DFT results

[WC] orthorhombic Mg3S2Se (Immm, #71) (remark: doubtful: it includes the strain energy of another functional's geometry): energy of formation = -1.4 eV per atom
[r2SCAN] monoclinic RbNaZnS2 (C2/c, #15), Ag substitutional on Zn, 1-in-6 replacement: substitution energy = 2.4 eV